DFT results

Calculations on D022 TaAl₃ with revTPSS yield an average DOS within approximately ±0.2 eV of the Fermi level of 0.165 states/eV per atom and an average Fermi velocity of 3.603 10⁵ m/s. Calculations on InSb (space group Immm) with PBEsol yield an average DOS within approximately ±0.2 eV of the Fermi level of 0.394 states/eV per atom and an average Fermi velocity of 12.40 10⁵ m/s. With revTPSS, we obtain for FeCoPdAu (space group Pmmm) an average DOS within approximately ±0.2 eV of the Fermi level of 0.761 states/eV per atom, an average Fermi velocity of 3.359 10⁵ m/s, a DOS spin polarization near EF of -61.48 % and a maximum local spin moment of 3.068 μ_B. Calculations on SnHgSeTe (space group R3m) with PBEsol yield an average DOS within approximately ±0.2 eV of the Fermi level of 0.413 states/eV per atom and an average Fermi velocity of 7.571 10⁵ m/s. With LDA, we obtain for MoSiC₂ (space group P3m1) an average DOS within approximately ±0.2 eV of the Fermi level of 0.431 states/eV per atom. Calculations on hcp Ru (space group P63/mmc) (+0.75% biaxial strain in the (10-10) plane) with r2SCAN yield an average DOS within approximately ±0.2 eV of the Fermi level of 0.801 states/eV per atom, an average Fermi velocity of 6.584 10⁵ m/s, a total energy per atom referenced to zero strain of 3.256 meV/atom and an average in-plane stress (tensile positive) of 5.212 GPa. With PBE, we obtain for HfTiTe₄ (space group P3̄m1) an average DOS within approximately ±0.2 eV of the Fermi level of 0.382 states/eV per atom. With PBE, we obtain for MnP-type PdSi (space group Pnma) an average DOS within approximately ±0.2 eV of the Fermi level of 0.239 states/eV per atom. With PBE, we obtain for AuCuSn₂ (space group P3̄m1) (+1.5% strain along [11̄00], no Poisson relaxation) (remark: doubtful: the k-mesh, or the interpolation on it, may be too coarse) an average DOS within approximately ±0.2 eV of the Fermi level of 0.344 states/eV per atom and an average Fermi velocity of 10.94 10⁵ m/s. With PBEsol, we obtain for CoIn2TiO6 (space group P-6m2) an average DOS within approximately ±0.2 eV of the Fermi level of 0.309 states/eV per atom, a DOS spin polarization near EF of -57.97 % and a maximum local spin moment of 1.032 μ_B. With RPBE, we obtain for Co₆GeSi (space group P4/mmm) an average DOS within approximately ±0.2 eV of the Fermi level of 1.474 states/eV per atom, a DOS spin polarization near EF of -74.99 % and a maximum local spin moment of 1.109 μ_B. Calculations on LaFe₂TiO₆ (space group P3m1) (keeping the LaLu₂TiO₆ lattice) with PBE yield an average DOS within approximately ±0.2 eV of the Fermi level of 0.383 states/eV per atom, a DOS spin polarization near EF of -99.90 % and a maximum local spin moment of 3.806 μ_B. With LDA, we obtain for RuCoSi₄ (space group R3̄m) an average DOS within approximately ±0.2 eV of the Fermi level of 0.328 states/eV per atom. Calculations on Ag₃Cu₃Sn₂ (space group Pm) (uniaxial strain ε = +1.5% along [010]) with LDA yield an average DOS within approximately ±0.2 eV of the Fermi level of 0.249 states/eV per atom, a total energy per atom referenced to zero strain of 1.131 meV/atom and a uniaxial stress (tension positive) of 1.554 GPa. Calculations on Hf₂TiVN₄ (space group Cmmm) (+2% isotropic strain within the (001) plane) with RPBE yield an average DOS within approximately ±0.2 eV of the Fermi level of 0.397 states/eV per atom, a DOS spin polarization near EF of -10.59 % and a maximum local spin moment of 1.429 μ_B. Calculations on ScPb₂AsS₆ (space group Fm3̄m) with r2SCAN yield an average DOS within approximately ±0.2 eV of the Fermi level of 0.503 states/eV per atom.